Simulation summary

Within one-shot HSE06 on r2SCAN+rVV10 orbitals and geometries, a free-standing (111) film of 5 cation layers cut from polar orthorhombic (Pca21) HfO2 (polar axis c, 1×2 cell, with 1 × (OH⁻ added on the positive face and H⁺ added on the negative face) per 90 Å² cell) (remark: this method missed its lab check; sensitive to the arrangement of H; the k-mesh can miss a band edge) is found to have an ionisation energy (from the bulk band edge, polarization's positive face) of 7.37 eV and an ionisation energy (from the bulk band edge, polarization's negative face) of 8.28 eV.